Simulation summary

rMS-RPBEl predicts that the BaSrCl4(11-20) surface in R-3m (10.0 Å thick) (remark: doubtful: it includes the strain energy of another functional's geometry) has a surface energy γ of 0.16 J/m2.
DFT-r2SCAN predicts that Ni substituting for Zn in ZnIn7 in Fm-3m (1 in 4) has a lattice parameter a of 9.209 Å, a mean dopant–neighbour distance over the 12 closest atoms of 3.146 Å and a relative change in volume per atom of -1.499 %.
DFT-r2SCAN gives Ta3Nb4N7 in I4/mmm a lattice parameter a of 3.094 Å and a unit-cell edge length c of 31.33 Å.
rVV10 gives a neutral selenium-site vacancy (site 7 of 9) in Pt5Se9Te in P3m1 (vs. pure elements, 45 atoms/cell) a ΔEf of 1.74 eV.
PET-OMAD-S+D3(BJ) (machine-learned potential) gives LiAgAlGaS4 in I-4 a volume per atom of 19.5 A^3/atom.
MS-B86bl predicts that Na6Np2O7N in Cm (mid pair) (remark: doubtful: it includes the strain energy of another functional's geometry) has a defect pairing energy (negative when pairing is favourable) of 0.143 eV.
DFT-r2SCAN predicts that the (100) surface of Li2ZnSiS4 in I-4 (5.5 Å film) has an EA of 2.80 eV.
DFT-PBEsol predicts that a neutral palladium-site vacancy in MnPd3 in P6_3/mmc (cell size N_atoms = 24) has an electronic DOS in a window of about ±0.4 eV centered on the Fermi energy of 1.025 states/eV per atom, a spin polarization near EF of 16.01 %, a cell spin magnetic moment of 27.77 μ_B and a largest single-site spin moment (m_max) of 3.986 μ_B.
DFT-PBEsol predicts that Pd2Cu7Sn3 in Imm2 has a calculated VBM–CBM gap of 0.00 eV.
DFT-PBEsol predicts that neutral titanium on the sulfur site (4-fold site) in a sheet of titanium trisulphide (TiS3) (cell size N_atoms = 32) (remark: doubtful: the moment doesn't fit the electron count, so bands are partly filled on this k-mesh) has a cell spin magnetic moment of 1.778 μ_B and a largest single-site spin moment (m_max) of 0.557 μ_B.
r²SCAN+D4 gives Cd4ZnTe5 in I-4 a hole eff. mass (directional harmonic avg.) of 0.211 m_e.
PET-OMat-S (machine-learned potential) predicts that Ga4Al2PSb3As2 in P1 has a shear modulus (VRH average) of 32.74 GPa, a Young's modulus (Voigt–Reuss–Hill average) of 81.48 GPa, a frequency of the highest optical mode at Γ in the computed cell of 349.0 1/cm, an E_mix (ref. Ga4Al2PAs5 and Ga4Al2PSb5, both R3) of 16.92 meV/atom, a polycrystalline Poisson's ratio ν (Hill average) of 0.244 and a Vickers hardness (empirical model) of 4.943 GPa.
r²SCAN+SOC predicts that the (110) surface of V3Mo in Fm-3m (6.4 Å film) (remark: doubtful: it includes the strain energy of another functional's geometry) has a surface energy γ of 2.79 J/m2.
DFT-PBEsol gives the Rh2O3(II)-type gallia(010) surface (10.0 Å thick) a calculated direct band gap of 0.998 eV. When bulk Ga2O3 (β, monoclinic, C2/m) is measured, the smallest direct gap is 4.76 eV.
DFT-PBEsol gives Ge substituting for Al (14-fold site) in Fe4Al3Si in P4/mmm (1 in 12) a ΔE_sub of 0.25 eV.
DFT-r2SCAN predicts that a neutral oxygen-site vacancy (next to 2 Rh) in Ba4RhO6 in I4/mmm (cell size N_atoms = 33) has an average nearest-neighbor outward relaxation at the defect site of -0.070 Å and a greatest distance moved by any host atom of 0.246 Å.